## surface reaction CH<sub>3</sub>C(C)CHC(CH<sub>3</sub>)CHO_ads → CH<sub>3</sub>C(C)CC(CH<sub>3</sub>)CHO_ads + H_ads on single-crystal Ru(10-11)
rev-vdW-DF2 results
remark: not checked against measurements
reaction energy (each species adsorbed separately): -0.27 eV

## CH<sub>3</sub>N(CH<sub>2</sub>)CH<sub>3</sub>* + O* → CH<sub>3</sub>N(CH<sub>2</sub>)CH<sub>2</sub>* + OH* step on the (110) surface of Mo
RPBE//rev-vdW-DF2 results
remark: not checked against measurements
reaction energy (each species adsorbed separately): 0.77 eV